compound & space group & case & functional & result \\
\hline
Cu$_{7}$Zn$_{2}$ & P$\bar{6}$2m & (10$\bar{1}$0) face, 18.0 Å film & GAM & work function 4.47 eV \\
AgNCO & P2$_{1}$/m & - & GAM & calculated smallest direct gap 3.329 eV \\